At the DFT-PBEsol level, HfO2 in the polar orthorhombic Pca2_1 structure with N substituted on 3.12% and H on 3.12% of the anion sites (unstrained Hf32O60N2H2 supercell) (remark: not checked against measurements) shows a unit-cell dimension a of 5.222 angstrom, a b of 5.020 angstrom and a unit-cell edge c of 5.054 angstrom. At the LAK on r2SCAN geometries level, an H atom (of a hydroxyl; nearest O at 0.973 and 2.18 Å; its O has Ga at 1.96 Å (which has 4 O), In at 2.17 Å (6 O)) at interstitial H (charge -1; as a hydroxyl; nearest metals Ga at 2.5 Å, In at 2.6 Å, Zn at 2.6 Å, Zn at 3.0 Å and In at 3.1 Å) in amorphous In-Ga-Zn oxide (In:Ga:Zn = 3:2:1) (remark: such values missed their lab check, which had only other elements; a learned potential made the glass; it may ionize in a larger cell; metals trap two of the electrons, and in HSE06 such forms are almost never as stable as charge +1; includes a lasting rearrangement of the glass) shows a ²H quadrupole coupling C_Q (eQV_zz/h) of 0.279 MHz and an electric field gradient asymmetry parameter of 0.05.